Calculated properties

Re₃MoC₂ (P6̄m2, No. 187) | r2SCAN | ΔEf: -0.09 eV per atom